Computed values

## tetragonal Sb2 Zn1 (space group P4_12_12), temperature: 300
derived from AMSET without the carriers' screening of phonons (r2SCAN's bands fitted to HSE06's, with spin-orbit coupling), and from the phonons' Boltzmann equation (r2SCAN) results
maximum p-type thermoelectric figure of merit at 600 K (κL scaled from 300 K): 0.39